Computed values

Crystal, Space group, System, Functional, Remark, Result
AuZn2, I4/mmm, +0.75% uniaxial strain along [110], PET-MAD-S 1.6 (machine-learned potential), -, lowest ω_opt(Γ) (< 0 if imaginary) 101.7 cm⁻¹
AlCu, P4/mmm, -, PET-OMAD-S (machine-learned potential), doubtful: it relaxed to a cell whose proportions differ from the given one's by over 8%, lowest ω_opt(Γ) (< 0 if imaginary) 224.1 cm⁻¹
GeSSe, -, sheet, PBE+D3(BJ), -, lowest ω_opt(Γ) (< 0 if imaginary) 134.3 cm⁻¹
CdHgSSe, R3m, at 4 GPa, Stillinger-Weber (force field), -, lowest ω_opt(Γ) (< 0 if imaginary) 68.99 cm⁻¹
vacancy-ordered double perovskite K2PtBr6, Fm-3m, -, GGA-PBE, -, lowest ω_opt(Γ) (< 0 if imaginary) -26.52 cm⁻¹; birefringence Δn (n_e − n_o) 0.000
Fe6CoPt, P4/mmm, -, PET-OMat-S (machine-learned potential), -, lowest ω_opt(Γ) (< 0 if imaginary) 118.6 cm⁻¹
TiCo2, Fd-3m, on the lattice of ZrCo2, PET-OMat-S (machine-learned potential), -, lowest ω_opt(Γ) (< 0 if imaginary) 79.90 cm⁻¹
Ta3NbC2N2, P3m1, -, PET-OMat-S (machine-learned potential), -, lowest ω_opt(Γ) (< 0 if imaginary) 40.91 cm⁻¹
NaRhGe3, I4mm, -, PET-OMat-S (machine-learned potential), -, lowest ω_opt(Γ) (< 0 if imaginary) 85.21 cm⁻¹
FeCoNi, P3m1, -, PET-OMat-S (machine-learned potential), -, lowest ω_opt(Γ) (< 0 if imaginary) 100.2 cm⁻¹
MoSeTe, -, "sheet, +2.4% biaxial strain in its plane", MACE-MPA-0 (machine-learned potential), -, lowest ω_opt(Γ) (< 0 if imaginary) 124.3 cm⁻¹
Al2O3, R3m, -0.75% biaxial strain in the (0001) plane, GGA-PBEsol, -, lowest ω_opt(Γ) (< 0 if imaginary) 226.1 cm⁻¹
Ti2PdZn, P4/mmm, +2% biaxial strain in the (001) plane, GGA-PBEsol, -, lowest ω_opt(Γ) (< 0 if imaginary) 126.4 cm⁻¹
ordered HgSe0.5Te0.5, R3m, -, PBEsol+D3(BJ), -, lowest ω_opt(Γ) (< 0 if imaginary) 16.40 cm⁻¹
OsSb2, Pnnm, -2% uniaxial strain along [100], GGA-PBEsol, -, lowest ω_opt(Γ) (< 0 if imaginary) 94.54 cm⁻¹
Bi2SSeTe, -, two-dimensional (2D) nanosheet, PET-OMat-S (machine-learned potential), -, lowest ω_opt(Γ) (< 0 if imaginary) 37.91 cm⁻¹